{"formula": "Sc2GeTe4", "sg": "I-4m2", "case": "(100) surface, 5.8 Å film", "xc": "HSEsol", "theoretical band gap [eV]": 1.41}
{"formula": "ordered TiIn0.8Al0.2", "sg": "P4/mmm", "case": "(110)-oriented surface, 8.3 Å thick", "xc": "HSE06", "theoretical band gap [eV]": 0.00}
{"formula": "calcium orthovanadate", "sg": "C2/m", "xc": "RS-DDH", "theoretical band gap [eV]": 5.84, "experiment": "Ca3V2O8 (R3c): optical gap 3.5 eV (fundamental absorption boundary, optical absorption)"}
{"formula": "MgNbRuAl", "sg": "F-43m", "case": "(110)-oriented surface, 13.3 Å thick", "xc": "WC", "theoretical band gap [eV]": 0.00}